Calculations on Mo(CH₂CHCHCH₂)₃(ads) → Mo(CH₂CHCHCH₂)₂(CH₂CHCHCH)(ads) + H(ads) on Mo(110) at an O precoverage of 11.4 nm⁻² (1.75 nm² surface supercell) with rev-vdW-DF2 (remark: this method missed its lab check on clean surfaces' barriers; the layer has a lower arrangement that the search missed; a lower path may have been missed) yield an activation energy (Ea) relative to the adsorbed reactant state of 0.67 eV.

With PBE0-D3(BJ)//ωB97X-D3(BJ), we obtain for the gas-phase dissociation W(O)Et4 → W(O)Et3 + C2H5 (remark: not checked against measurements) a 0 K bond dissociation energy of 1.72 eV.